DFT results

AlLaSi (space group I-4m2)
functional: r2SCAN
V/N: 23.0 Å³/atom